Calculated properties

compound, symmetry, system, theory, remark, result
Hf₂S₅SeTi, -, "antimony dopant on a hafnium site (next to 6 S) in a sheet, 16.7% Sb-doped", r2SCAN meta-GGA, doubtful, net magnetic moment of the simulation cell (spin only) 0.500 μ_B; max. atomic spin moment ms 0.067 μ_B
Ni3V2O8, Cmce, "Au substituting for Ni (site 2 of 2), 1 in 6", DFT (PBEsol), "doubtful: the moment doesn't fit the electron count, so bands are partly filled on this k-mesh", net magnetic moment of the simulation cell (spin only) 10.5 μ_B; max. atomic spin moment ms 1.505 μ_B
cesium sodium carbide CsNaC₂, "Pbcm, #57", "neutral carbon monovacancy (5-fold site), periodic cell with 32 atoms", r2SCAN meta-GGA, doubtful: a label or description may not fit the structure that was computed, net magnetic moment of the simulation cell (spin only) 2 μ_B
magnesium bismuth fluoride MgBi₂F₁₂, "P-1, #2", "oxygen dopant on a fluorine site (site 4 of 6), 1/24 substitution", vdW-DF, -, net magnetic moment of the simulation cell (spin only) 1 μ_B; max. atomic spin moment ms 0.957 μ_B
potassium tetrafluoridobromate(III) (KBrF₄), "I4/mcm, #140", "oxygen dopant on a fluorine site, 1/16 substitution", r2SCAN meta-GGA, -, net magnetic moment of the simulation cell (spin only) 1 μ_B; max. atomic spin moment ms 0.441 μ_B
MgZnSnO4, Cm, "neutral Sn vacancy (6-fold site), 28-atom cell", r2SCAN meta-GGA, -, net magnetic moment of the simulation cell (spin only) 4 μ_B; max. atomic spin moment ms 0.734 μ_B
platinous sulfide (PtS), "P4₂/m, #84", "molybdenum dopant on a platinum site (site 3 of 3), 1/16 substitution", SCAN+rVV10, -, net magnetic moment of the simulation cell (spin only) 3.926 μ_B; max. atomic spin moment ms 2.760 μ_B
stannite copper cadmium tin selenide, "I-42m, #121", "iron dopant on a tin site, 1/4 substitution", DFT (PBEsol), "doubtful: the moment doesn't fit the electron count, so bands are partly filled on this k-mesh", net magnetic moment of the simulation cell (spin only) 3.869 μ_B; max. atomic spin moment ms 3.132 μ_B
MgZn7O8, R3m, "Ni substituting for Zn (site 4 of 7), 1 in 21", r2SCAN+rVV10, -, net magnetic moment of the simulation cell (spin only) 2 μ_B; max. atomic spin moment ms 1.634 μ_B
γ-tungstia, -, "palladium dopant on a tungsten site (site 1 of 2), 1/8 substitution", DFT-LDA, "doubtful: the moment doesn't fit the electron count, so bands are partly filled on this k-mesh", net magnetic moment of the simulation cell (spin only) 1.333 μ_B; max. atomic spin moment ms 0.129 μ_B
TiCoPtAl, R3m, "neutral Ti vacancy, 32-atom cell", DFT (PBEsol), "doubtful: the moment doesn't fit the electron count, so bands are partly filled on this k-mesh", net magnetic moment of the simulation cell (spin only) 5.214 μ_B; max. atomic spin moment ms 1.312 μ_B
InRhF6, R-3, "Ni substituting for Rh, 1 in 4", AM05, doubtful, net magnetic moment of the simulation cell (spin only) 3 μ_B
S₄Se₄Sn₃V, "P2/m, #10", "bismuth dopant on a sulfur site (next to 3 Sn), 1/8 substitution", HSE06+D3(BJ), -, net magnetic moment of the simulation cell (spin only) 2.889 μ_B; max. atomic spin moment ms 1.765 μ_B
AcHLiSb, "P3m1, #156", "neutral actinium monovacancy, periodic cell with 32 atoms", r2SCAN+D4, doubtful, net magnetic moment of the simulation cell (spin only) 0.000 μ_B; max. atomic spin moment ms 0.000 μ_B
HP2-silicon(IV) sulfide, "P2₁/c, #14", "gold dopant on a silicon site (site 3 of 3), 1/12 substitution", DFT-LDA, -, net magnetic moment of the simulation cell (spin only) 0.996 μ_B; max. atomic spin moment ms 0.175 μ_B
HfS₂Se₈Sn₄, "P3m1, #156", "phosphorus dopant on a sulfur site (site 2 of 2), 12.5% P-doped", vdW-DF2, -, net magnetic moment of the simulation cell (spin only) 0.965 μ_B; max. atomic spin moment ms 0.223 μ_B
Sr2HfPtO6, C2/m, "neutral Sr vacancy, 30-atom cell", MS0, "doubtful: the moment doesn't fit the electron count, so bands are partly filled on this k-mesh", net magnetic moment of the simulation cell (spin only) 1.643 μ_B; max. atomic spin moment ms 0.287 μ_B
CaNO₂Ta, "I4/mcm, #140", "molybdenum dopant on a tantalum site, 1/8 substitution", r2SCAN+rVV10, -, net magnetic moment of the simulation cell (spin only) 1 μ_B; max. atomic spin moment ms 0.624 μ_B
niobium vanadium oxide NbVO₅, "Pnma, #62", "scandium dopant on a niobium site, 1/4 substitution", r2SCAN meta-GGA, -, net magnetic moment of the simulation cell (spin only) 2 μ_B; max. atomic spin moment ms 0.485 μ_B
MgLa2TiO6, P21/c, "Pb substituting for La, 1 in 8", DFT-LDA, -, net magnetic moment of the simulation cell (spin only) 0.973 μ_B; max. atomic spin moment ms 0.175 μ_B
ScAl2N3, I-4m2, "Fe substituting for Al, 1 in 10", optB88-vdW, -, net magnetic moment of the simulation cell (spin only) 5 μ_B; max. atomic spin moment ms 3.590 μ_B
In2GaAl4P7, Imm2, "neutral Ga-on-P antisite (next to 4 Al), 28-atom cell", vdW-DF-C09, "doubtful: the moment doesn't fit the electron count, so bands are partly filled on this k-mesh", net magnetic moment of the simulation cell (spin only) 1.523 μ_B; max. atomic spin moment ms 0.433 μ_B
CaGe₂O₅, "P-1, #2", "carbon dopant on an oxygen site (site 1 of 5), 1/20 substitution", r2SCAN meta-GGA, -, net magnetic moment of the simulation cell (spin only) 2 μ_B; max. atomic spin moment ms 1.141 μ_B
cubic BAs, F-43m, "Fe substituting for B, 1 in 27", PBEsol+SOC, -, net magnetic moment of the simulation cell (spin only) 1 μ_B; max. atomic spin moment ms 0.908 μ_B; maximum magnitude of the site-projected orbital moment 0.044 μ_B